First-principles data

* Fe2SiV [#225]: r²SCAN total magnetic moment per atom 0.00 μB per atom
* IrB2 (iridium diboride) [#12]: r2SCAN+rVV10 total magnetic moment per atom 0.00 μB per atom